Relaxed structures from a DFT study of Mg on Si's site at the Si core of the basal 30° Shockley partial in SiC (P63mc)

They can include metastable forms and reference structures, such as a clean host or a free molecule. Learned potentials proposed many of the starting structures, and made any amorphous part.

The defect in the perfect supercell (C448MgSi447, charge +1, net moment 3 μB), relaxed in r2SCAN:
896
Lattice="18.6574 -20.1532 -1.5388 18.6574 20.1532 1.5388 0 0 12.3107" pbc="T T T"
Si 17.763 -17.625 0
C 17.767 -15.734 0
Si 15.988 -15.112 0
Si 21.325 -15.111 0
C 15.991 -13.225 0
C 21.323 -13.225 0
Si 14.214 -12.594 0
Si 19.546 -12.593 0
Si 24.878 -12.595 0
C 14.215 -10.701 0
C 19.546 -10.701 0
C 24.876 -10.701 0
Si 10.662 -10.079 0
Si 15.992 -10.076 0
Si 21.323 -10.076 0
Si 26.653 -10.078 0
C 10.663 -8.19 0
C 15.993 -8.189 0
C 21.323 -8.189 0
C 26.652 -8.19 0
Si 7.112 -7.563 -0.001
Si 12.441 -7.558 0
Si 17.77 -7.557 0
Si 23.099 -7.558 0
Si 28.428 -7.559 0
C 7.115 -5.666 -0.002
C 12.441 -5.664 0
C 17.77 -5.663 0
C 23.099 -5.664 0
C 28.428 -5.664 0
Si 5.341 -5.045 -0.004
Si 10.666 -5.04 -0.001
Si 15.994 -5.039 0
Si 21.322 -5.039 0
Si 26.65 -5.04 0
Si 31.978 -5.041 0
C 5.362 -3.155 -0.01
C 10.666 -3.151 0
C 15.994 -3.151 0
C 21.323 -3.151 0
C 26.651 -3.151 0
C 31.976 -3.151 0
Si 3.585 -2.514 -0.021
Si 8.893 -2.519 -0.001
Si 14.218 -2.52 0
Si 19.546 -2.52 0
Si 24.873 -2.52 0
Si 30.198 -2.519 0.001
C 3.562 -0.622 -0.003
C 8.888 -0.625 -0.001
C 14.217 -0.625 0
C 19.546 -0.626 0
C 24.875 -0.625 0
C 30.203 -0.625 0
C 35.53 -0.622 -0.003
Si 10.667 -0.001 0
Si 15.994 -0.002 0
Si 21.323 -0.002 0
Si 26.65 -0.001 0
Si 31.977 0.002 0
C 18.547 16.926 1.355
C 18.651 -18.241 1.548
Si 20.436 -17.625 1.542
C 15.102 -15.738 1.539
C 20.434 -15.734 1.539
Si 18.656 -15.111 1.54
C 13.326 -13.227 1.539
C 18.657 -13.225 1.539
C 23.989 -13.226 1.539
Si 16.879 -12.593 1.539
Si 22.212 -12.594 1.539
C 11.55 -10.702 1.539
C 16.881 -10.7 1.539
C 22.211 -10.701 1.539
Si 13.327 -10.077 1.539
Si 18.657 -10.076 1.539
Si 23.988 -10.077 1.539
C 7.998 -8.191 1.539
C 13.328 -8.189 1.539
C 18.658 -8.189 1.539
C 23.987 -8.189 1.539
C 29.317 -8.19 1.539
Si 9.776 -7.56 1.539
Si 15.105 -7.558 1.539
Si 20.434 -7.557 1.539
Si 25.763 -7.558 1.539
C 9.777 -5.664 1.539
C 15.105 -5.663 1.539
C 20.434 -5.663 1.539
C 25.764 -5.664 1.539
C 31.093 -5.664 1.539
Si 8.002 -5.042 1.539
Si 13.33 -5.04 1.539
Si 18.658 -5.039 1.539
Si 23.986 -5.04 1.539
Si 29.314 -5.04 1.539
C 8.006 -3.152 1.539
C 13.33 -3.151 1.539
C 18.658 -3.151 1.539
C 23.987 -3.151 1.539
C 29.314 -3.151 1.539
Si 6.234 -2.518 1.539
Si 11.555 -2.52 1.539
Si 16.882 -2.52 1.539
Si 22.21 -2.52 1.539
Si 27.536 -2.52 1.539
Si 32.858 -2.518 1.539
C 6.224 -0.624 1.539
C 11.553 -0.625 1.539
C 16.882 -0.625 1.539
C 22.211 -0.625 1.539
C 27.539 -0.625 1.539
C 32.868 -0.624 1.539
C 0.888 -0.402 1.539
Si 2.696 0.019 1.539
Si 8.004 0 1.539
Si 13.33 -0.001 1.539
Si 18.658 -0.002 1.539
Si 23.986 -0.001 1.539
Si 29.314 0 1.539
Si 34.641 0.005 1.539
C 2.677 1.912 1.539
C 7.999 1.888 1.539
C 13.328 1.887 1.539
C 18.658 1.887 1.539
C 23.987 1.887 1.539
C 29.317 1.888 1.539
C 34.647 1.89 1.539
Si 4.458 2.53 1.539
Si 9.777 2.519 1.539
Si 15.105 2.518 1.539
Si 20.434 2.517 1.539
Si 25.763 2.518 1.539
Si 31.092 2.521 1.539
C 4.446 4.42 1.539
C 9.774 4.413 1.539
C 15.104 4.412 1.539
C 20.434 4.412 1.539
C 25.765 4.413 1.539
C 31.094 4.414 1.539
Si 7.999 5.039 1.539
Si 13.328 5.036 1.539
Si 18.658 5.034 1.539
Si 23.988 5.035 1.539
Si 29.317 5.038 1.539
C 7.996 6.926 1.539
C 13.326 6.925 1.539
C 18.658 6.924 1.539
C 23.988 6.925 1.539
C 29.319 6.926 1.539
Si 11.55 7.556 1.539
Si 16.88 7.553 1.539
Si 22.212 7.553 1.539
Si 27.542 7.556 1.539
C 16.88 9.449 1.539
C 22.212 9.449 1.538
C 11.549 9.451 1.539
C 27.543 9.451 1.539
Si 13.325 10.072 1.539
Si 18.657 10.067 1.539
Si 23.99 10.068 1.537
C 13.325 11.963 1.539
C 18.657 11.959 1.538
C 23.992 11.959 1.536
Si 15.1 12.59 1.539
Si 20.436 12.584 1.537
C 15.101 14.488 1.539
C 20.435 14.484 1.537
Si 18.649 15.078 1.529
Si 16.844 17.639 1.528
Si 18.641 -20.133 1.564
Si 17.76 -17.622 3.089
C 17.766 -15.732 3.08
Si 15.988 -15.111 3.079
Si 21.324 -15.112 3.079
C 15.991 -13.225 3.078
C 21.323 -13.226 3.078
Si 14.214 -12.594 3.078
Si 19.546 -12.593 3.078
Si 24.878 -12.595 3.078
C 14.215 -10.701 3.078
C 19.546 -10.701 3.078
C 24.876 -10.701 3.078
Si 10.662 -10.079 3.078
Si 15.992 -10.076 3.078
Si 21.323 -10.076 3.078
Si 26.653 -10.078 3.078
C 10.663 -8.19 3.078
C 15.993 -8.189 3.078
C 21.323 -8.189 3.078
C 26.652 -8.19 3.078
Si 7.113 -7.563 3.078
Si 12.441 -7.558 3.078
Si 17.77 -7.557 3.078
Si 23.099 -7.558 3.078
Si 28.428 -7.559 3.078
C 7.115 -5.666 3.079
C 12.441 -5.664 3.078
C 17.77 -5.663 3.078
C 23.099 -5.664 3.078
C 28.428 -5.664 3.078
Si 5.341 -5.045 3.081
Si 10.666 -5.04 3.078
Si 15.994 -5.039 3.078
Si 21.322 -5.039 3.078
Si 26.65 -5.04 3.078
Si 31.978 -5.041 3.078
C 5.362 -3.155 3.087
C 10.666 -3.151 3.078
C 15.994 -3.151 3.078
C 21.323 -3.151 3.078
C 26.651 -3.151 3.078
C 31.976 -3.151 3.078
Si 3.585 -2.514 3.098
Si 8.893 -2.519 3.079
Si 14.218 -2.52 3.078
Si 19.546 -2.52 3.078
Si 24.873 -2.52 3.078
Si 30.198 -2.519 3.078
C 3.562 -0.622 3.081
C 8.888 -0.625 3.078
C 14.217 -0.625 3.078
C 19.546 -0.626 3.078
C 24.875 -0.625 3.078
C 30.203 -0.625 3.078
C 35.53 -0.622 3.081
Si 5.343 0.003 3.08
Si 10.667 -0.001 3.078
Si 15.994 -0.002 3.078
Si 21.323 -0.002 3.078
Si 26.65 -0.001 3.078
Si 31.977 0.002 3.078
C 5.336 1.89 3.078
C 10.664 1.887 3.078
C 15.993 1.887 3.078
C 21.323 1.887 3.078
C 26.652 1.887 3.078
C 31.981 1.889 3.078
Si 7.114 2.521 3.079
Si 12.441 2.518 3.078
Si 17.77 2.517 3.078
Si 23.099 2.517 3.078
Si 28.427 2.519 3.078
Si 33.756 2.523 3.079
C 7.11 4.414 3.078
C 12.439 4.413 3.078
C 17.769 4.412 3.078
C 23.1 4.412 3.078
C 28.429 4.413 3.078
Si 5.334 5.041 3.079
Si 10.663 5.037 3.078
Si 15.993 5.035 3.078
Si 21.323 5.035 3.078
Si 26.652 5.036 3.078
Si 31.981 5.039 3.078
C 10.662 6.925 3.078
C 15.992 6.924 3.078
C 21.323 6.924 3.078
C 26.654 6.925 3.078
Si 8.885 7.557 3.078
Si 14.215 7.554 3.078
Si 19.546 7.552 3.078
Si 24.877 7.554 3.078
Si 30.206 7.557 3.078
C 14.214 9.45 3.078
C 19.546 9.448 3.078
C 24.877 9.45 3.078
C 8.884 9.451 3.078
Si 10.66 10.074 3.078
Si 15.99 10.07 3.078
Si 21.324 10.068 3.078
Si 26.655 10.072 3.078
C 15.99 11.96 3.078
C 21.325 11.96 3.078
Si 12.435 12.593 3.078
Si 17.765 12.583 3.078
Si 23.108 12.576 3.078
C 17.765 14.483 3.078
C 23.123 14.469 3.078
Si 15.986 15.11 3.078
Si 21.337 15.079 3.078
C 21.541 16.926 3.078
C 15.982 17.003 3.078
Mg 19.549 17.63 3.078
Si 18.653 -20.149 4.622
C 18.655 -18.262 4.618
Si 20.434 -17.63 4.618
C 15.101 -15.738 4.617
C 20.434 -15.738 4.616
Si 18.657 -15.11 4.618
C 13.326 -13.226 4.617
C 18.657 -13.225 4.617
C 23.988 -13.227 4.616
Si 16.88 -12.594 4.617
Si 22.212 -12.594 4.617
C 11.55 -10.701 4.617
C 16.881 -10.701 4.617
C 22.211 -10.701 4.617
Si 13.327 -10.077 4.617
Si 18.657 -10.076 4.617
Si 23.988 -10.077 4.617
C 7.998 -8.19 4.617
C 13.328 -8.189 4.617
C 18.658 -8.189 4.617
C 23.987 -8.189 4.616
C 29.317 -8.19 4.617
Si 9.776 -7.56 4.617
Si 15.105 -7.558 4.617
Si 20.434 -7.557 4.617
Si 25.763 -7.558 4.617
C 9.777 -5.664 4.617
C 15.105 -5.663 4.617
C 20.434 -5.663 4.616
C 25.763 -5.664 4.617
C 31.092 -5.665 4.617
Si 8.003 -5.041 4.619
Si 13.33 -5.04 4.617
Si 18.658 -5.039 4.616
Si 23.986 -5.04 4.616
Si 29.314 -5.04 4.617
C 8.007 -3.152 4.619
C 13.33 -3.151 4.617
C 18.658 -3.151 4.617
C 23.987 -3.151 4.617
C 29.314 -3.151 4.617
Si 6.237 -2.516 4.628
Si 11.555 -2.52 4.617
Si 16.882 -2.52 4.617
Si 22.21 -2.52 4.616
Si 27.536 -2.52 4.617
Si 32.85 -2.517 4.621
C 0.888 -0.621 4.622
C 6.225 -0.624 4.619
C 11.553 -0.625 4.617
C 16.882 -0.625 4.617
C 22.21 -0.626 4.617
C 27.539 -0.625 4.617
C 32.865 -0.624 4.618
Si 2.669 0.005 4.62
Si 8.004 0.001 4.618
Si 13.33 -0.001 4.617
Si 18.658 -0.002 4.617
Si 23.986 -0.001 4.617
Si 29.313 0 4.617
Si 34.639 0.004 4.622
C 2.666 1.89 4.617
C 8 1.888 4.617
C 13.328 1.887 4.617
C 18.658 1.887 4.616
C 23.987 1.887 4.617
C 29.316 1.888 4.617
C 34.645 1.89 4.619
Si 4.446 2.522 4.617
Si 9.777 2.519 4.617
Si 15.105 2.518 4.617
Si 20.434 2.517 4.617
Si 25.763 2.518 4.617
Si 31.091 2.521 4.617
C 4.443 4.415 4.616
C 9.774 4.413 4.617
C 15.104 4.412 4.617
C 20.434 4.412 4.616
C 25.765 4.413 4.617
C 31.094 4.414 4.617
Si 7.999 5.038 4.617
Si 13.328 5.036 4.617
Si 18.658 5.034 4.617
Si 23.988 5.035 4.617
Si 29.317 5.038 4.617
C 7.997 6.926 4.617
C 13.326 6.925 4.617
C 18.658 6.924 4.617
C 23.988 6.925 4.617
C 29.318 6.926 4.617
Si 11.55 7.556 4.617
Si 16.88 7.553 4.617
Si 22.212 7.553 4.617
Si 27.542 7.556 4.617
C 16.88 9.449 4.617
C 22.212 9.449 4.617
C 11.549 9.451 4.617
C 27.543 9.451 4.617
Si 13.325 10.072 4.617
Si 18.657 10.067 4.617
Si 23.99 10.068 4.618
C 13.325 11.963 4.617
C 18.657 11.959 4.617
C 23.992 11.959 4.62
Si 15.1 12.59 4.617
Si 20.436 12.584 4.619
C 15.1 14.488 4.617
C 20.435 14.484 4.618
Si 18.649 15.078 4.627
Si 16.845 17.639 4.628
C 18.547 16.926 4.8
Si 17.765 -17.629 6.155
C 17.768 -15.737 6.155
Si 15.99 -15.112 6.155
Si 21.324 -15.113 6.155
C 15.992 -13.226 6.155
C 21.323 -13.226 6.155
Si 14.214 -12.595 6.155
Si 19.547 -12.593 6.155
Si 24.877 -12.595 6.155
C 14.215 -10.701 6.155
C 19.546 -10.7 6.155
C 24.876 -10.702 6.155
Si 10.662 -10.078 6.155
Si 15.992 -10.076 6.155
Si 21.323 -10.076 6.155
Si 26.653 -10.078 6.155
C 10.663 -8.19 6.156
C 15.993 -8.189 6.155
C 21.323 -8.189 6.155
C 26.652 -8.19 6.155
Si 7.11 -7.56 6.156
Si 12.441 -7.558 6.155
Si 17.77 -7.557 6.155
Si 23.099 -7.558 6.155
Si 28.428 -7.559 6.155
C 7.11 -5.664 6.155
C 12.441 -5.664 6.155
C 17.77 -5.663 6.155
C 23.099 -5.664 6.155
C 28.427 -5.664 6.155
Si 5.335 -5.041 6.156
Si 10.666 -5.04 6.156
Si 15.994 -5.039 6.155
Si 21.322 -5.039 6.155
Si 26.65 -5.04 6.155
Si 31.976 -5.042 6.156
C 5.336 -3.15 6.157
C 10.667 -3.151 6.156
C 15.994 -3.151 6.155
C 21.323 -3.151 6.155
C 26.65 -3.151 6.155
C 31.973 -3.153 6.159
Si 3.563 -2.517 6.16
Si 8.894 -2.519 6.158
Si 14.219 -2.52 6.155
Si 19.546 -2.52 6.155
Si 24.873 -2.52 6.155
Si 30.196 -2.519 6.156
C 3.557 -0.623 6.156
C 8.889 -0.625 6.156
C 14.217 -0.625 6.155
C 19.546 -0.626 6.155
C 24.875 -0.625 6.155
C 30.202 -0.625 6.156
C 35.535 -0.624 6.156
Si 5.336 0.002 6.156
Si 10.667 0 6.156
Si 15.994 -0.002 6.155
Si 21.323 -0.002 6.155
Si 26.65 -0.001 6.155
Si 31.976 0.002 6.157
C 5.332 1.889 6.155
C 10.664 1.888 6.156
C 15.993 1.887 6.155
C 21.323 1.887 6.155
C 26.652 1.887 6.155
C 31.98 1.889 6.156
Si 7.111 2.521 6.156
Si 12.441 2.518 6.155
Si 17.77 2.517 6.155
Si 23.099 2.517 6.155
Si 28.427 2.519 6.155
Si 33.754 2.523 6.157
C 7.109 4.414 6.155
C 12.439 4.413 6.155
C 17.769 4.412 6.155
C 23.1 4.412 6.155
C 28.429 4.414 6.155
Si 5.333 5.039 6.156
Si 10.663 5.037 6.155
Si 15.993 5.035 6.155
Si 21.323 5.035 6.155
Si 26.652 5.036 6.155
Si 31.981 5.039 6.156
C 10.662 6.925 6.155
C 15.992 6.924 6.155
C 21.323 6.924 6.156
C 26.654 6.925 6.155
Si 8.885 7.557 6.155
Si 14.214 7.553 6.155
Si 19.546 7.552 6.155
Si 24.877 7.554 6.156
Si 30.206 7.557 6.156
C 14.213 9.449 6.156
C 19.547 9.448 6.155
C 24.878 9.45 6.157
C 8.884 9.451 6.155
Si 10.66 10.074 6.156
Si 15.99 10.067 6.155
Si 21.324 10.07 6.156
Si 26.655 10.073 6.156
C 15.987 11.958 6.156
C 21.324 11.961 6.156
Si 12.435 12.593 6.156
Si 17.764 12.575 6.161
Si 23.102 12.591 6.156
C 17.756 14.468 6.172
C 23.101 14.489 6.155
Si 15.982 15.107 6.159
Si 21.326 15.111 6.157
C 15.966 16.998 6.173
C 21.327 17.004 6.159
Si 19.552 17.64 6.184
Si 18.653 -20.148 7.689
C 18.655 -18.262 7.692
Si 20.434 -17.63 7.693
C 15.101 -15.738 7.694
C 20.434 -15.738 7.694
Si 18.657 -15.11 7.692
C 13.326 -13.226 7.694
C 18.657 -13.225 7.694
C 23.988 -13.227 7.694
Si 16.88 -12.594 7.694
Si 22.212 -12.594 7.694
C 11.55 -10.702 7.694
C 16.881 -10.701 7.694
C 22.211 -10.701 7.694
Si 13.327 -10.077 7.694
Si 18.657 -10.076 7.694
Si 23.988 -10.077 7.694
C 7.998 -8.19 7.694
C 13.328 -8.189 7.694
C 18.658 -8.189 7.694
C 23.987 -8.189 7.694
C 29.316 -8.19 7.694
Si 9.776 -7.559 7.694
Si 15.105 -7.558 7.694
Si 20.434 -7.557 7.694
Si 25.763 -7.558 7.694
C 9.775 -5.664 7.694
C 15.105 -5.664 7.694
C 20.434 -5.663 7.694
C 25.764 -5.664 7.694
C 31.09 -5.666 7.694
Si 8.001 -5.04 7.694
Si 13.33 -5.04 7.694
Si 18.658 -5.039 7.694
Si 23.986 -5.04 7.694
Si 29.312 -5.041 7.694
C 8.001 -3.151 7.694
C 13.331 -3.151 7.694
C 18.658 -3.151 7.694
C 23.987 -3.151 7.694
C 29.312 -3.152 7.694
Si 6.227 -2.518 7.694
Si 11.556 -2.519 7.694
Si 16.882 -2.52 7.694
Si 22.21 -2.52 7.694
Si 27.535 -2.519 7.694
Si 32.862 -2.519 7.694
C 0.89 -0.622 7.694
C 6.223 -0.624 7.694
C 11.553 -0.625 7.694
C 16.882 -0.625 7.694
C 22.211 -0.626 7.694
C 27.538 -0.625 7.694
C 32.868 -0.625 7.694
Si 2.668 0.004 7.694
Si 8.002 0.001 7.694
Si 13.331 -0.001 7.694
Si 18.658 -0.002 7.694
Si 23.986 -0.001 7.694
Si 29.313 0 7.694
Si 34.643 0.002 7.694
C 2.666 1.89 7.694
C 7.998 1.888 7.694
C 13.329 1.887 7.694
C 18.658 1.887 7.694
C 23.987 1.887 7.694
C 29.316 1.888 7.694
C 34.646 1.889 7.694
Si 4.445 2.522 7.694
Si 9.777 2.519 7.694
Si 15.106 2.518 7.694
Si 20.435 2.517 7.694
Si 25.763 2.518 7.694
Si 31.09 2.521 7.694
C 4.443 4.415 7.694
C 9.774 4.413 7.694
C 15.104 4.412 7.694
C 20.434 4.412 7.694
C 25.764 4.413 7.694
C 31.094 4.414 7.694
Si 7.998 5.038 7.694
Si 13.328 5.036 7.694
Si 18.658 5.034 7.694
Si 23.988 5.035 7.694
Si 29.316 5.038 7.694
C 7.996 6.926 7.694
C 13.327 6.925 7.694
C 18.658 6.924 7.694
C 23.988 6.925 7.694
C 29.318 6.926 7.694
Si 11.55 7.556 7.694
Si 16.88 7.552 7.694
Si 22.212 7.554 7.694
Si 27.542 7.556 7.694
C 16.88 9.449 7.694
C 22.212 9.45 7.694
C 11.549 9.45 7.694
C 27.543 9.451 7.694
Si 13.325 10.072 7.694
Si 18.658 10.067 7.695
Si 23.99 10.072 7.695
C 13.324 11.962 7.695
C 18.659 11.957 7.697
C 23.989 11.963 7.695
Si 15.099 12.589 7.695
Si 20.435 12.59 7.695
C 15.097 14.486 7.697
C 20.433 14.489 7.694
Si 18.656 15.106 7.698
C 18.65 16.997 7.715
Si 16.872 17.635 7.699
Si 17.76 -17.622 9.222
C 17.766 -15.732 9.23
Si 15.988 -15.111 9.232
Si 21.325 -15.112 9.231
C 15.991 -13.225 9.233
C 21.323 -13.226 9.233
Si 14.214 -12.594 9.233
Si 19.546 -12.593 9.233
Si 24.878 -12.595 9.232
C 14.215 -10.701 9.233
C 19.546 -10.701 9.233
C 24.876 -10.701 9.233
Si 10.662 -10.078 9.233
Si 15.992 -10.076 9.233
Si 21.323 -10.076 9.233
Si 26.653 -10.078 9.233
C 10.663 -8.19 9.233
C 15.993 -8.189 9.233
C 21.323 -8.189 9.233
C 26.652 -8.19 9.233
Si 7.11 -7.56 9.233
Si 12.441 -7.558 9.233
Si 17.77 -7.557 9.233
Si 23.099 -7.558 9.233
Si 28.428 -7.559 9.233
C 7.11 -5.664 9.233
C 12.441 -5.664 9.233
C 17.77 -5.663 9.233
C 23.099 -5.664 9.233
C 28.428 -5.664 9.234
Si 5.335 -5.041 9.232
Si 10.666 -5.04 9.232
Si 15.994 -5.039 9.233
Si 21.322 -5.039 9.233
Si 26.65 -5.04 9.233
Si 31.976 -5.042 9.233
C 5.336 -3.15 9.231
C 10.667 -3.151 9.232
C 15.994 -3.151 9.233
C 21.323 -3.151 9.233
C 26.65 -3.151 9.233
C 31.973 -3.153 9.23
Si 3.563 -2.517 9.228
Si 8.894 -2.519 9.23
Si 14.219 -2.52 9.233
Si 19.546 -2.52 9.233
Si 24.873 -2.52 9.233
Si 30.196 -2.519 9.232
C 3.557 -0.623 9.232
C 8.889 -0.625 9.232
C 14.217 -0.625 9.233
C 19.546 -0.626 9.233
C 24.875 -0.625 9.233
C 30.202 -0.625 9.233
C 35.535 -0.624 9.232
Si 5.336 0.002 9.232
Si 10.667 0 9.233
Si 15.994 -0.002 9.233
Si 21.323 -0.002 9.233
Si 26.65 -0.001 9.233
Si 31.976 0.002 9.232
C 5.332 1.889 9.233
C 10.664 1.887 9.233
C 15.993 1.887 9.233
C 21.323 1.887 9.233
C 26.652 1.887 9.233
C 31.98 1.889 9.232
Si 7.112 2.521 9.233
Si 12.441 2.518 9.233
Si 17.77 2.517 9.233
Si 23.099 2.517 9.233
Si 28.427 2.519 9.233
Si 33.754 2.523 9.231
C 7.109 4.414 9.233
C 12.439 4.413 9.233
C 17.769 4.412 9.233
C 23.1 4.412 9.233
C 28.429 4.414 9.233
Si 5.333 5.039 9.232
Si 10.663 5.037 9.233
Si 15.993 5.035 9.233
Si 21.323 5.034 9.233
Si 26.652 5.037 9.233
Si 31.981 5.039 9.233
C 10.662 6.925 9.233
C 15.992 6.924 9.233
C 21.323 6.924 9.233
C 26.653 6.925 9.233
Si 8.885 7.557 9.233
Si 14.215 7.554 9.233
Si 19.547 7.552 9.233
Si 24.877 7.555 9.233
Si 30.206 7.557 9.233
C 14.214 9.45 9.233
C 19.547 9.447 9.233
C 8.884 9.451 9.233
C 24.877 9.451 9.233
Si 10.66 10.074 9.233
Si 15.991 10.07 9.233
Si 21.324 10.071 9.233
Si 26.655 10.074 9.233
C 15.99 11.96 9.233
C 21.324 11.963 9.233
Si 12.434 12.592 9.233
Si 17.767 12.586 9.233
Si 23.102 12.593 9.233
C 17.765 14.484 9.233
C 23.101 14.49 9.233
Si 15.986 15.109 9.233
Si 21.325 15.112 9.233
C 15.983 17 9.233
C 21.326 17.003 9.233
Si 19.554 17.639 9.233
Si 18.641 -20.133 10.747
C 18.651 -18.241 10.763
Si 20.436 -17.625 10.768
C 15.102 -15.738 10.772
C 20.434 -15.734 10.771
Si 18.656 -15.111 10.771
C 13.326 -13.226 10.772
C 18.657 -13.225 10.772
C 23.989 -13.226 10.771
Si 16.88 -12.593 10.772
Si 22.212 -12.594 10.771
C 11.55 -10.701 10.772
C 16.881 -10.701 10.772
C 22.211 -10.701 10.772
Si 13.327 -10.077 10.772
Si 18.657 -10.076 10.772
Si 23.988 -10.077 10.772
C 7.998 -8.19 10.771
C 13.328 -8.189 10.772
C 18.658 -8.189 10.772
C 23.987 -8.189 10.772
C 29.317 -8.19 10.772
Si 9.776 -7.56 10.771
Si 15.105 -7.558 10.772
Si 20.434 -7.557 10.772
Si 25.763 -7.558 10.772
C 9.777 -5.664 10.771
C 15.105 -5.663 10.772
C 20.434 -5.663 10.772
C 25.764 -5.664 10.772
C 31.092 -5.665 10.772
Si 8.003 -5.041 10.769
Si 13.33 -5.04 10.772
Si 18.658 -5.039 10.772
Si 23.986 -5.04 10.772
Si 29.314 -5.04 10.772
C 8.007 -3.152 10.769
C 13.33 -3.151 10.772
C 18.658 -3.151 10.772
C 23.987 -3.151 10.772
C 29.314 -3.151 10.772
Si 6.237 -2.516 10.76
Si 11.555 -2.52 10.771
Si 16.882 -2.52 10.772
Si 22.21 -2.52 10.772
Si 27.536 -2.52 10.772
Si 32.85 -2.517 10.768
C 0.888 -0.621 10.767
C 6.225 -0.624 10.769
C 11.553 -0.625 10.772
C 16.882 -0.625 10.772
C 22.211 -0.626 10.772
C 27.539 -0.625 10.772
C 32.865 -0.624 10.771
Si 2.669 0.005 10.768
Si 8.004 0.001 10.771
Si 13.33 -0.001 10.772
Si 18.658 -0.002 10.772
Si 23.986 -0.001 10.772
Si 29.314 0 10.772
Si 34.639 0.004 10.766
C 2.666 1.89 10.772
C 8 1.888 10.771
C 13.328 1.887 10.772
C 18.658 1.887 10.772
C 23.987 1.887 10.772
C 29.316 1.888 10.772
C 34.645 1.89 10.77
Si 4.446 2.522 10.771
Si 9.777 2.519 10.771
Si 15.105 2.518 10.772
Si 20.434 2.517 10.772
Si 25.763 2.518 10.772
Si 31.091 2.521 10.772
C 4.443 4.415 10.772
C 9.774 4.413 10.772
C 15.104 4.412 10.772
C 20.434 4.412 10.772
C 25.764 4.413 10.772
C 31.094 4.414 10.772
Si 7.999 5.038 10.771
Si 13.328 5.036 10.772
Si 18.658 5.034 10.772
Si 23.988 5.035 10.772
Si 29.317 5.038 10.772
C 7.996 6.926 10.772
C 13.326 6.925 10.772
C 18.658 6.924 10.772
C 23.988 6.925 10.772
C 29.318 6.926 10.772
Si 11.55 7.555 10.772
Si 16.88 7.553 10.772
Si 22.212 7.554 10.772
Si 27.542 7.556 10.772
C 16.88 9.449 10.772
C 22.212 9.45 10.771
C 11.549 9.45 10.772
C 27.543 9.451 10.772
Si 13.325 10.072 10.772
Si 18.658 10.067 10.771
Si 23.99 10.072 10.771
C 13.324 11.962 10.772
C 18.659 11.957 10.77
C 23.989 11.963 10.771
Si 15.099 12.589 10.771
Si 20.435 12.59 10.771
C 15.097 14.486 10.77
C 20.434 14.489 10.772
Si 18.656 15.106 10.768
C 18.65 16.997 10.751
Si 16.872 17.635 10.768
Si 5.343 0.003 12.308
C 5.336 1.89 12.31
C 10.664 1.887 12.31
C 15.993 1.887 12.311
C 21.323 1.887 12.311
C 26.652 1.887 12.311
C 31.981 1.889 12.311
Si 7.115 2.521 12.31
Si 12.441 2.518 12.311
Si 17.77 2.517 12.311
Si 23.099 2.517 12.311
Si 28.427 2.519 12.311
Si 33.756 2.523 12.31
C 7.11 4.414 12.31
C 12.439 4.413 12.311
C 17.769 4.412 12.311
C 23.1 4.412 12.311
C 28.429 4.413 12.311
Si 5.335 5.041 12.309
Si 10.663 5.037 12.311
Si 15.993 5.035 12.311
Si 21.323 5.035 12.311
Si 26.652 5.036 12.311
Si 31.981 5.039 12.311
C 10.662 6.925 12.311
C 15.992 6.924 12.311
C 21.323 6.924 12.31
C 26.654 6.925 12.311
Si 8.885 7.557 12.311
Si 14.214 7.553 12.311
Si 19.546 7.552 12.311
Si 24.877 7.554 12.31
Si 30.206 7.557 12.311
C 14.213 9.449 12.311
C 19.547 9.448 12.311
C 24.878 9.45 12.309
C 8.884 9.451 12.311
Si 10.66 10.074 12.311
Si 15.99 10.067 12.311
Si 21.324 10.069 12.31
Si 26.655 10.073 12.31
C 15.987 11.958 12.311
C 21.324 11.961 12.31
Si 12.435 12.593 12.311
Si 17.764 12.575 12.306
Si 23.102 12.591 12.31
C 17.756 14.468 12.294
C 23.101 14.489 12.311
Si 15.982 15.107 12.308
Si 21.326 15.111 12.309
C 15.966 16.998 12.294
C 21.327 17.004 12.307
Si 19.552 17.64 12.282
